the reaction CH3OH* → CH3* + OH* on Mo(110) | r²SCAN+rVV10//rev-vdW-DF2 (remark: not checked against measurements) | reaction energy with each species adsorbed separately: -2.18 eV